{"compound": "SiO2 on Si(001) (model 2)", "system": "O vacancy (charge 0; 0.9 Å into the Si from the interface; nearest its centre are Si at 1.3 Å, Si at 1.4 Å and O at 2.1 Å) in a stack", "method": "PBEsol on HSE06 geometries", "remark": "atoms' shifts narrowly missed their lab check; one small model of the interface", "defect-induced initial-state Si 2p core-level shift for one atom 3.8 Å from the defect center [eV]": -0.02, "defect-induced initial-state O 1s core-level shift for one atom 4.0 Å from the defect center [eV]": 0.00, "defect-induced initial-state Si 2p core-level shift for one atom 4.1 Å from the defect center [eV]": 0.00, "defect-induced initial-state O 1s core-level shift for one atom 4.2 Å from the defect center [eV]": 0.00, "defect-induced initial-state O 1s core-level shift for one atom 4.3 Å from the defect center [eV]": 0.03}